First-principles data

Within r2SCAN meta-GGA, ZnMgCdS₃ (Pm, #6) (remark: doubtful: it includes the strain energy of another functional's geometry) is found to have an energy relative to the composition-weighted average of CdZn₂S₃ and CdMg₂S₃ in their R3m forms of 5.292 meV per atom.